1. 1 ML H(fcc)/Ru(0001), surface Ru atom (bonded to H and 12 Ru; 2.1 Å below the adsorbate-free surface's top heavy atom; one of 3 alike) beside intact adsorbed SiH3(NEt2), surface coverage 0.99 nm⁻²: r²SCAN+rVV10 length of the Ru–H bond 2.01 Å, smallest bonded Ru–Ru distance 2.61 Å, length of the longest ruthenium–ruthenium bond 2.83 Å